Task: estimate the HSE06 on r2SCAN geometries result for the nearest metal to an H on metal at an O vacancy holding one H (charge +1) in amorphous phase of In-Ga-Zn-O with 4:2:3 cation stoichiometry (remark: such values missed their lab check, which had only other elements; a learned potential made the glass).
Answer: ¹¹⁵In NMR quadrupolar coupling magnitude abs(C_Q), averaged over 7 In sites 202 MHz, minimum magnitude of the ¹¹⁵In quadrupolar coupling constant C_Q over 7 In sites 159 MHz, largest absolute ¹¹⁵In quadrupole coupling constant C_Q among 7 sites where the atom is In 257 MHz, standard deviation (1σ) of the magnitude of the ¹¹⁵In quadrupolar coupling constant C_Q over 7 In sites 42 MHz, size of the quadrupole coupling C_Q of ¹¹⁵In (mean over the 4 sites where it's bonded to 4 O and 1 H) 204 MHz and size of the quadrupole coupling C_Q of ¹¹⁵In (mean over the 3 sites where it's bonded to 5 O and 1 H) 200 MHz

Task: estimate the r2SCAN+rVV10 result for the band of the N-C stretch of CH2 bonded to C and N (mixed with the N-C stretch of CH3 bonded to N; rock of CH3 bonded to C; 2 modes per cell) at the reacting site after the step N-H* + Hf(NEtMe)4 → N-Hf(NEtMe)3* + HNEtMe on β-Si3N4(0001) with surface densities of 6.0 nm⁻² for NH2 and 6.0 nm⁻² for NH (cell area 1.5 nm²) (remark: such values missed their lab check in r2SCAN+rVV10; the product may have lower forms).
Answer: harmonic vibrational frequency of the band's lowest mode 1154 cm⁻¹, harmonic wave number of the uppermost mode in the band 1165 cm⁻¹, harmonic frequency (E ⊥ surface) 1165 cm⁻¹ and harmonic frequency for in-plane polarization 1154 cm⁻¹